Simulation summary

When O at the Σ3 (111)[1-10] symmetric tilt grain boundary in bcc W (one solute atom per 0.70 nm²) is calculated with PBEsol (remark: the same calculation in r2SCAN missed its lab check), the segregation energy at the most stable site, relative to an interstitial site in bulk W (negative = favorable segregation) is -3.15 eV. We ran r2SCAN on N at the W(001)/TiN(001) coincidence interface (Γ = 1/0.80 atoms/nm², 8:9 interface supercell, twisted by 45°, TiN lattice strained -0.2% and -0.2%) (remark: not checked against measurements; an idealized interface, with no sites tried inside the TiN) and found that its segregation energy at the most stable site, relative to an interstitial site in bulk W (negative = favorable segregation) is -3.39 eV.